| formula | symmetry | system | theory | remark | surface energy [J/m2] |
|---|---|---|---|---|---|
| (001)-oriented Sc3GeTe2 surface | Fddd | d_slab = 18.0 Å | DFT-HSE06 | doubtful: it includes the strain energy of another functional's geometry | 1.39 |
| (110)-oriented InCsBr3 surface | Fm-3m | d_slab = 8.0 Å | DFT-r2SCAN | - | 0.10 |